Calculations on hexagonal LiNbO2 (lithium niobite) in P6_3/mmc (element: O) with r2SCAN, with a core hole yield a mean O 1s core-level binding energy from core-hole calculations of 530.98 eV and a range of O 1s core-level binding energies across sites of 0.00 eV. Calculations on triclinic Ba8Fe7GaSi4O28 in P1 with r2SCAN, with a core hole yield a mean O 1s core-level binding energy from core-hole calculations of 528.90 eV and a range of O 1s core-level binding energies across sites of 2.01 eV. With r2SCAN, with a core hole, we obtain for monoclinic YCuO2 in P2/c a mean O 1s core-level binding energy from core-hole calculations of 529.74 eV and a range of O 1s core-level binding energies across sites of 0.86 eV.